First-principles data

Formula	Space group	Theory	Calculated energy band gap [eV]	measured
Nb5Si4	Cmce	r²SCAN	0.00	-
tungsten(V) oxytrichloride	Imm2	HSE06	1.39	-
Li2MgSiSe4	Pmn21	HSE06	3.54	-
F2I2Ti	R3	HSE06	1.96	-
Y3Pt4Al7	Immm	r²SCAN	0.00	-
Cd4SiSe6	Cc	r2SCANh	1.89	band gap = 1.74 eV (single crystal, direct, photocurrent quantum yield spectra)
Br6LuRb3	R-3c	HSE06	5.77	-
Pb4MgTiNb2O12	Pmm2	r²SCAN	2.87	-